First-principles data

Formula & Symmetry & Case & Method & Energy of cleavage [J m-2] \\
\hline
AsP3 & Pm & sheet, 2 layers & r²SCAN+D3(BJ) & 0.24 \\